Computed values

Formula & Theory & Remark & Reaction energy (electronic) [eV] & Δ$_r$G at 200 °C, p$_i$ = 1 bar for every gas [eV] & Δ$_r$G at 300 °C, p$_i$ = 1 bar for every gas [eV] & Δ$_r$G at 400 °C, p$_i$ = 1 bar for every gas [eV] \\
\hline
the reaction TaF5(g) + 13/2 SiH3Cl(g) → TaSi2(s) + 5/4 SiF4(g) + 13/4 SiH2Cl2(g) + 13/2 H2(g) & RPBE//rev-vdW-DF2 & this method missed its lab check, putting depositions too far uphill & -2.08 & -3.61 & -3.89 & -4.18 \\